Simulation summary

K2NpO2Cl4 in C2/m was studied in hybrid DFT (HSE06), where its calculated smallest direct band-gap energy Eg,dir equals 3.29 eV.